First-principles data

[DFT-r2SCAN] am-InGaZnO4, O atom (bonded to 2 In and 1 Zn; 2.78 Å from the defect) at interstitial H (charge -1; as H on metal; nearest metals Ga at 1.6 Å, Ga at 2.1 Å, Zn at 3.3 Å, In at 3.3 Å and Ga at 3.3 Å) (remark: not checked against measurements; a learned potential made the glass; usually not the lowest form at this charge; without the cell's charged background, about 0.2 eV higher per unit of positive charge; with the core hole its sign may differ): initial-state O 1s binding-energy shift (relative to its element's mean in the defect-free film) = -0.53 eV, initial-state O 1s binding-energy shift (relative to the same atom without the defect) = -0.02 eV